Task: estimate the SevenNet-0 (machine-learned potential) result for Au3 Ba1 Si1 (P4/nmm).
Answer: bulk modulus 63 GPa

Task: estimate the MACE-MPA-0 (machine-learned potential) result for O1 Si3 Ti4 (Cmmm).
Answer: bulk modulus 124 GPa

Task: estimate the MACE-MPA-0 (machine-learned potential) result for Ag1 Cu3 Pt4 Sb8 (P-3m1).
Answer: bulk modulus 85 GPa

Q: What does DFT-PBEsol give for Ga2 Ir2 La1 (P4/nmm)?
A: The bulk modulus is 148 GPa.

Task: estimate the MACE-MPA-0 (machine-learned potential) result for Ta3Si5C8 (P3m1).
Answer: bulk modulus 180 GPa

Task: estimate the DFT-PBEsol result for P1 Pd2 Te3 (P-3m1) (on the lattice of Pd2AsTe3).
Answer: bulk modulus 54 GPa

Q: What does SevenNet-l3i5 (machine-learned potential) give for Fe1 Mg1 O6 Sn2 (R3)?
A: The bulk modulus is 133 GPa.

Task: estimate the DFT-PBEsol result for La2 Mg3 O6 (R3m) (remark: doubtful: the cell is unstable against strain in DFT).
Answer: bulk modulus 104 GPa

Task: estimate the vdW-DF-cx result for C1 Ca2 (Fm-3m).
Answer: bulk modulus 58 GPa

Task: estimate the DFT (r2SCAN) result for Cu2 V1 (Immm).
Answer: bulk modulus 184 GPa

When NbO2 (I41/a) is measured, the bulk modulus is 234.19 GPa (tetragonal, 296 K, isothermal, Hill average from single-crystal constants, ultrasonic pulse).
Task: estimate the DFT (r2SCAN) result for body-centered tetragonal niobium dioxide (I4_1/a).
Answer: bulk modulus 238 GPa

Task: estimate the DFT-PBEsol result for Co2 Ge1 Mg1 (P4/mmm).
Answer: bulk modulus 162 GPa

Q: What does hybrid DFT (HSE06) give for Al2 C2 Nb1 Zr3 (P3m1)?
A: The bulk modulus is 148 GPa.

Q: What does PET-OMat-S (machine-learned potential) give for Au2 B1 Co1 Mg1 (P4/mmm)?
A: The bulk modulus is 130 GPa.

Q: What does DFT-PBEsol give for Cd1 Mg4 Pd3 (R-3m)?
A: The bulk modulus is 89 GPa.

Q: What does PET-OMat-S (machine-learned potential) give for Mn5 V4 (I4/mmm)?
A: The bulk modulus is 199 GPa.

Task: estimate the DFT-PBEsol result for Pt2PbGa2 (P63/mmc).
Answer: bulk modulus 117 GPa

Q: What does Stillinger-Weber (force field) give for ordered Zn0.5Hg0.5Se0.5Te0.5 (P3m1)?
A: The bulk modulus is 52 GPa.

Q: What does DFT-PBEsol give for Cd1 Na2 Se3 Si1 Te1 (Cm) (at 0.5 GPa)?
A: The bulk modulus is 31 GPa.

Task: estimate the PET-OMat-S (machine-learned potential) result for Co1 In1 V2 (Immm).
Answer: bulk modulus 150 GPa

Q: What does EAM (force field) give for CuAg (P21/m) (remark: doubtful)?
A: The bulk modulus is 114 GPa.

Task: estimate the DFT-PBEsol result for Cu5 Hg1 (Cmmm).
Answer: bulk modulus 149 GPa

Q: What does DFT (r2SCAN) give for Co1 Hf3 Sb2 Ti3 (P-62m) (on the lattice of Hf3Zr3CoSb2)?
A: The bulk modulus is 84 GPa.

Q: What does PET-MAD-S 1.6 (machine-learned potential) give for Cd2 S4 Se3 Zn5 (R3m)?
A: The bulk modulus is 63 GPa.